DFT results

Formula	System	Theory	Remark	log10 of net reaction events per site per second at 150 °C, disregarding competing reactions	log10 of net reaction events per site per second at 250 °C, disregarding competing reactions	log10 of net reaction events per site per second at 350 °C, disregarding competing reactions
amorphous HfO$_2$ with 6.7 OH/nm²	reaction O-[C4H12NSi]* + Hf(NEtMe)4 → O-Hf(NEtMe)3* + [C4H12NSi]NEtMe (Hf(NEtMe)4 = tetrakis(ethylmethylamido)hafnium) at a full inhibitor layer of bis(dimethylamino)dimethylsilane (bound by SiMe2(NMe2)2 + H* → SiC4H12N* + C2H7N; 1.7 per nm²), supercell area 1.19 nm², p$_{gas}$ = 10 Pa	transition-state theory on rev-vdW-DF2//r2SCAN+rVV10	not checked against measurements; a higher saddle may lie on the way; from a constrained structure, not a true saddle; one patch of a glass that a learned potential made; other bonds change too; the true top may be higher; with estimated vibrations	-19.0	-16.5	-14.7